[mBEEF] YScAu2Si2 (P3m1), external pressure of 8 GPa: density of states within about 0.2 eV of the Fermi energy = 0.461 states/eV per atom
[DFT (r2SCAN)] AgInSn (C2/m), uniaxial [001] strain of +1%: density of states within about 0.2 eV of the Fermi energy = 0.437 states/eV per atom
[WC] Fe3As (P6_3/mmc), parallel spins: density of states within about 0.2 eV of the Fermi energy = 0.979 states/eV per atom, electron spin polarization in an energy window around E_F = -17.71 %, largest local magnetic moment (spin contribution) = 2.120 μ_B
[DFT-PBEsol] quaternary Heusler MnFeCoGa (F-43m), +1.5% equibiaxial strain in (001), other strain components zero: density of states within about 0.2 eV of the Fermi energy = 1.045 states/eV per atom, average Fermi velocity = 0.997 10⁵ m/s, electron spin polarization in an energy window around E_F = 91.08 %, largest local magnetic moment (spin contribution) = 2.520 μ_B, elastic strain energy = 5.747 meV atom⁻¹, half-trace of the in-plane stress tensor (compression negative) = 6.184 GPa
[hybrid DFT (HSE06)] Co2Pt2NiAl5 (Amm2), uniaxial [010] strain of +2.4%: density of states within about 0.2 eV of the Fermi energy = 0.286 states/eV per atom, electron spin polarization in an energy window around E_F = -10.75 %
[PBEsol+SOC] MoPt7 (P-6m2): density of states within about 0.2 eV of the Fermi energy = 1.195 states/eV per atom
[DFT-PBEsol] MnAu2Sn (Fm-3m), uniaxial [111] strain of -1.5%: density of states within about 0.2 eV of the Fermi energy = 0.319 states/eV per atom, average Fermi velocity = 7.676 10⁵ m/s, electron spin polarization in an energy window around E_F = -35.50 %, largest local magnetic moment (spin contribution) = 3.892 μ_B, magneto-crystalline anisotropy energy per atom (positive values indicate an easy axis) = -0.045 meV atom⁻¹, MAE per unit volume (positive for easy-axis anisotropy) = -0.401 MJ/m³
[DFT (r2SCAN)] CrPt4AuP (P4/mmm), on the lattice of CrPt4CoP: density of states within about 0.2 eV of the Fermi energy = 0.606 states/eV per atom, electron spin polarization in an energy window around E_F = 66.31 %, Voigt–Reuss–Hill shear modulus = 71.74 GPa, VRH Young's modulus = 198.3 GPa, stiffness matrix element C11 = 347.0 GPa, stiffness matrix element C12 = 281.5 GPa
[r2SCAN+rVV10] RuCoNiSi6 (Imm2), at 9 GPa: density of states within about 0.2 eV of the Fermi energy = 0.294 states/eV per atom
[vdW-DF2] PuCoC2 (Amm2), +2.25% biaxial strain in the (001) plane: density of states within about 0.2 eV of the Fermi energy = 1.475 states/eV per atom, average Fermi velocity = 0.871 10⁵ m/s, electron spin polarization in an energy window around E_F = 90.21 %, largest local magnetic moment (spin contribution) = 5.088 μ_B
[DFT-PBEsol] RhCo3Ni2 (Amm2): density of states within about 0.2 eV of the Fermi energy = 0.920 states/eV per atom, electron spin polarization in an energy window around E_F = -55.94 %, largest local magnetic moment (spin contribution) = 1.787 μ_B
[DFT-PBEsol] FeCo2Pt4Ni (P2/m), +1% biaxial strain in the (100) plane, other dimensions held: density of states within about 0.2 eV of the Fermi energy = 1.160 states/eV per atom, electron spin polarization in an energy window around E_F = -59.31 %, largest local magnetic moment (spin contribution) = 2.911 μ_B, elastic strain energy = 4.530 meV atom⁻¹, half-trace of the in-plane stress tensor (compression negative) = 5.456 GPa
[DFT (LDA)] YPo (Fm-3m): density of states within about 0.2 eV of the Fermi energy = 0.599 states/eV per atom, average Fermi velocity = 7.622 10⁵ m/s
[optB88-vdW] MnInF6 (R-3m): density of states within about 0.2 eV of the Fermi energy = 0.160 states/eV per atom, electron spin polarization in an energy window around E_F = -9.67 %, largest local magnetic moment (spin contribution) = 2.447 μ_B
[DFT (r2SCAN)] LaSb (P4/mmm) (remark: doubtful): density of states within about 0.2 eV of the Fermi energy = 0.397 states/eV per atom, average Fermi velocity = 3.826 10⁵ m/s
[AM05] ordered La2Ru2Al0.5Ga0.5 (C2), under biaxial strain of +1.2% in the (100) plane: density of states within about 0.2 eV of the Fermi energy = 0.500 states/eV per atom